1. amorphous SiO2 surface bearing 1.4 free OH groups per square nanometer, etch step (*O)SiF3 + HF(g) + H2O(g) → *OH + H2O(g) + SiF4(g) (HF breaking the last Si-O back bond, with H2O as the proton's relay; once the site has reacted with 2 HF), Si center with bond distances of 1.56, 1.57 and 1.58 Å to F and 1.59 Å to O before reaction, 1.59 Å bond cleaved, 1.45 nm² simulation cell: r2SCAN+rVV10 (remark: not checked against measurements; one patch of a glass that a learned potential made; one site of one small amorphous model; the surface is metastable, as it has a lower form) energy change on co-adsorbing the two unreacted molecules (negative means bound) -1.40 eV, overall reaction energy (isolated reactants to isolated products) 0.00 eV, reaction energy from separated reactants to adsorbed products -1.29 eV, ΔE_des for removal of both gas-phase products 1.29 eV
2. β-Si3N4(0001) with 6.0 NH2 and 6.0 NH per nm², etch step (*N)ZrF3 + HF(g) + H2O(g) → *NH + H2O(g) + ZrF4(g) (HF breaking the last Zr-N back bond, with H2O as the proton's relay; once the site has reacted with 2 HF; Zr in place of the reacting Si atom; the site also has a dative bond to *NH2), 1.50 nm² cell: HSE06-D3(BJ)//r2SCAN+rVV10 with a ωB97M-V cluster correction (remark: not checked against measurements) energy change on co-adsorbing the two unreacted molecules (negative means bound) -1.47 eV, overall reaction energy (isolated reactants to isolated products) 0.51 eV, reaction energy from separated reactants to adsorbed products -2.12 eV, ΔE_des for removal of both gas-phase products 2.63 eV